When the reaction MoCl5 → MoCl4* + Cl* at a full inhibitor layer of (dimethylamino)dimethyl(3,3,3-trifluoropropyl)silane (bound by SiMe2(C2H4CF3)(NMe2) → SiC6H13NF3* + CH3*; 1.3 per nm²), less one molecule per cell, on bare tungsten(110) (in-plane cell area 1.48 nm², pressure of the gas 10 Pa) is calculated with transition-state theory on rev-vdW-DF2//r2SCAN+rVV10 (remark: not checked against measurements; a higher saddle may lie on the way; an unconfirmed saddle; other bonds change too; with estimated vibrations), the log₁₀ of the net reaction rate per surface site (s⁻¹) at 250 °C, side reactions ignored is 4.1, the log₁₀ of the net reaction rate per surface site (s⁻¹) at 400 °C, side reactions ignored is 4.1 and the log₁₀ of the net reaction rate per surface site (s⁻¹) at 550 °C, side reactions ignored is 4.0.
We ran transition-state theory on r2SCAN+rVV10 on the reaction Ru(chd)(CO)2* + H2 → RuH(CO)2(chd·H)* on hydroxylated monoclinic ZrO2(-111), with 4.5 bridging OH per nm², carrying the product of Ru(chd)(CO)3 → Ru(chd)(CO)2* + CO (in-plane cell area 1.33 nm², pressure of the gas 10 Pa) (remark: not checked against measurements; other bonds change too; the adsorbed and transition states count from slightly different forms of the surface; the path runs on past a lower product; the product can fall back, so it assumes a further step that takes 1 s; the reference surface relaxed to a lower form; the saddle may be that of another motion; with estimated vibrations) and found that its log₁₀ of the net reaction rate per surface site (s⁻¹) at 150 °C, side reactions ignored is -17.2, its log₁₀ of the net reaction rate per surface site (s⁻¹) at 250 °C, side reactions ignored is -15.8, its log₁₀ of the net reaction rate per surface site (s⁻¹) at 350 °C, side reactions ignored is -14.9 and its log₁₀ of the net reaction rate per surface site (s⁻¹) at 450 °C, side reactions ignored is -14.2.